DFT results

free-standing HfO₂ slab (parent phase: tetragonal P42/nmc, orientation: (001), cation layers: 4), indexed on a 3.6 × 3.6 × 5.2 Å cell, with 2 H2O taken up on each face per 25 Å² cell
functional: LDA on r2SCAN+rVV10 geometries
remark: not checked against measurements; the film left that phase as it relaxed, and what it became depends on the search
slab energy in excess of the bulk crystal and free H₂O at 0 K, divided by the total area of both surfaces: -0.626 J/m^2
relative energy ΔE taking the bulk m-phase (P21/c) and isolated H₂O at 0 K as zero: -133.8 meV per cation

free-standing Hf₀.₅Zr₀.₅O₂ slab (parent phase: polar orthorhombic Pca21, orientation: (111), cation layers: 5), polar axis c, Hf and Zr in alternate planes, with 2 × (OH⁻ added on the positive face and H⁺ added on the negative face) per 45 Å² cell
functional: r2SCAN+rVV10
remark: not checked against measurements; includes the effect of the field from its faces' net charge; it may have no barrier to the lower form; only metastable
slab energy in excess of the bulk crystal and free H₂O at 0 K, divided by the total area of both surfaces: 0.957 J/m^2
relative energy ΔE taking the bulk m-phase (P21/c) and isolated H₂O at 0 K as zero: 309.8 meV per cation
reaction energy relative to the bare film per pair of charges added to the surfaces, with uptake of H₂O (negative if favorable): -1.998 eV
ΔE above the lowest-energy configuration found for the same film: 6 meV per cation

free-standing ZrO₂ slab (parent phase: polar orthorhombic Pca21, orientation: (101), cation layers: 8), polar axis c, 1×2 cell, with 3 × (OH⁻ added on the positive face and H⁺ added on the negative face) per 74 Å² cell
functional: r2SCAN+rVV10
remark: not checked against measurements; includes the effect of the field from its faces' net charge
slab energy in excess of the bulk crystal and free H₂O at 0 K, divided by the total area of both surfaces: 1.243 J/m^2
relative energy ΔE taking the bulk m-phase (P21/c) and isolated H₂O at 0 K as zero: 394.4 meV per cation
reaction energy relative to the bare film per pair of charges added to the surfaces, with uptake of H₂O (negative if favorable): -2.778 eV